Calculated properties

Within ωB97X-D3(BJ), the gas-phase protolysis Nb((CH3)3CN)(N(CH3)2)3 + CH3CH(CH3)OH → Nb(CH3CH(CH3)O)((CH3)3CN)(N(CH3)2)2 + HN(CH3)2 is found to have a Nb–N interatomic distance for the bond that reacts in the first reactant of 2.00 angstrom, a Nb-N Mayer BO (reacting bond, reactant 1) of 0.85, a Hirshfeld stockholder charge of the first reactant's niobium atom of 0.78 e, a H–O interatomic distance for the bond undergoing reaction in the second reactant of 0.96 angstrom and a MBO(H–O) for the reacting bond in the second reactant of 0.98. Within ωB97X-D3(BJ), the transition state of the gas-phase protolysis Nb((CH3)3CN)(N(CH3)2)3 + (CH3)2NNH2 → Nb(CH3N(CH3)NH)((CH3)3CN)(N(CH3)2)2 + HN(CH3)2 (reaction path with spin multiplicity 1) is found to have a breaking Nb–N bond length of 2.30 angstrom, a Mayer bond order for the Nb-N bond being cleaved of 0.43, a breaking H–N bond length of 1.20 angstrom, a Mayer bond order for the H-N bond being cleaved of 0.59, a Nb-N distance (forming bond) of 2.28 angstrom and a Mayer's bond order for the nascent niobium-nitrogen bond of 0.56. the product complex of the gas-phase protolysis Nb((CH3)3CN)(N(CH3)2)3 + (CH3)3CNH2 → Nb((CH3)3CNH)((CH3)3CN)(N(CH3)2)2 + HN(CH3)2 (singlet spin state) was studied in ωB97X-D3(BJ), where its length of the Nb–N bond that is cleaved in the reaction equals 2.52 angstrom, its Nb-N MBO (bond broken on reaction) equals 0.25, its length of the H–N bond that is cleaved in the reaction equals 2.81 angstrom, its H-N MBO (bond broken on reaction) equals 0.00, its niobium–nitrogen distance for the bond that the reaction forms equals 2.06 angstrom and its Mayer bond order of the new Nb–N bond made by the reaction equals 0.88.